{"formula": "GaSc2FeCoO7", "sg": "No. 51", "xc": "r2SCAN+U", "energy lowering from the most stable collinear to a spiral spin structure [meV per magnetic atom]": 4.1, "spin-spiral wavelength λ [Å]": 9, "angular deviation δθ from collinearity for the nearest twisted spin pair in the magnetic spiral [°]": 69, "spin-spiral rotation angle per unit length [° per nm]": 418}
{"formula": "Ni3PdSb3", "sg": "P-3m1", "xc": "r2SCAN+rVV10", "maximum on-site magnetic moment [μB]": 0.73, "absolute DOS spin polarization at E_F [%]": 12}
{"formula": "WSr2O4S", "sg": "No. 127", "xc": "r2SCAN", "ΔH_f [eV atom⁻¹]": -2.50}
{"formula": "Al2MnCaO6", "sg": "No. 14", "xc": "r2SCAN+U", "crystal density [g/cm3]": 4.16, "E_compound − E_competing phases [meV/atom]": 16}
{"formula": "WZrNiN4", "sg": "No. 63", "xc": "r2SCAN", "ΔH_f [eV atom⁻¹]": -0.65}
{"formula": "CsScAsO4F", "sg": "No. 33", "xc": "HSEsol", "net spin moment [μB per atom]": 0.00}
{"formula": "ZrGdO4", "sg": "No. 12", "xc": "r2SCAN", "ΔH_f [eV atom⁻¹]": -3.38}
{"formula": "AlAsO4", "sg": "P3121", "xc": "HSE06", "calculated E_gap [eV]": 6.28}